First-principles data

## interstitial H in amorphous InGaZnO4 (cooling rate of 3 × 10¹² K/s), charge +1, H bonded to an O whose In neighbours lie at 2.14 and 2.25 Å, next O at 1.86 Å from the H
r²SCAN results
remark: a learned potential made the glass; this method's wavenumbers just missed their lab check
ω(O-H), harmonic stretch: 3464 cm-1
O–H distance: 0.979 Å
Bader charge of H: 0.60 e